DFT results

| formula | symmetry | functional | result |
|---|---|---|---|
| HgAgPS4 | Pc, No. 7 | PBEsol | lattice parameter a 6.222 Å; lattice constant b 6.403 Å; length of lattice vector c 9.649 Å |
| AlCo5 | P-62m, No. 189 | PBEsol+DMFT | largest persistent d-electron local moment in the paramagnet 0.608 μ_B; maximum instantaneous local moment of a d shell 1.537 μ_B; quasiparticle mass enhancement 1/Z 1.957 |